First-principles data

## isolated neutral Sc–Nb diatomic system, Φ = V/V_C, with V_C the bare-nucleus Coulomb repulsion, lowest electronic state found
scalar-relativistic r2SCAN results
remark: not checked against measurements
screening function (1.2 Å apart): 0.00441
screening function (1.3 Å apart): 0.00289
screening function (1.4 Å apart): 0.00180
screening function (1.5 Å apart): 0.00102
screening function (1.6 Å apart): 0.000490
screening function (1.8 Å apart): -4.57e-05

## an isolated pair of neutral Cl and Cs atoms, lowest electronic state found, the interaction energy over the bare nuclei's repulsion
scalar-relativistic r2SCAN results
remark: not checked against measurements
screening function (0.25 Å apart): 0.179
screening function (0.3 Å apart): 0.142
screening function (0.35 Å apart): 0.111
screening function (0.4 Å apart): 0.0895
screening function (0.45 Å apart): 0.0733
screening function (0.5 Å apart): 0.0612